First-principles data

We ran r2SCAN+rVV10 on amorphous Al55Sc35Si10 oxide (remark: a learned potential made the glass; this method failed its lab check; its conductivities tend to be low) and found that its diffuson thermal conductivity (Allen-Feldman) at 300 K is 1.25 W m⁻¹ K⁻¹ and its thermal diffusivity at 300 K is 0.527 mm²/s.

When melt-quenched amorphous hafnium lanthanum zirconium oxynitride (Hf0.62La0.25Zr0.13O1.12N0.503) is calculated with r2SCAN+rVV10 (remark: a learned potential made the glass; this method failed its lab check; its conductivities tend to be low), the diffuson thermal conductivity (Allen-Feldman) at 300 K is 0.763 W m⁻¹ K⁻¹ and the thermal diffusivity at 300 K is 0.333 mm²/s.

We ran r2SCAN+rVV10 on melt-quenched amorphous Si0.55Sr0.24Na0.21O1.45 (remark: a learned potential made the glass; this method failed its lab check; its conductivities tend to be low) and found that its diffuson thermal conductivity (Allen-Feldman) at 300 K is 0.624 W m⁻¹ K⁻¹ and its thermal diffusivity at 300 K is 0.321 mm²/s.

We ran r2SCAN+rVV10 on melt-quenched amorphous Al0.7P0.3O1.8 (remark: a learned potential made the glass; this method failed its lab check; its conductivities tend to be low) and found that its diffuson thermal conductivity (Allen-Feldman) at 300 K is 1.04 W m⁻¹ K⁻¹ and its thermal diffusivity at 300 K is 0.483 mm²/s.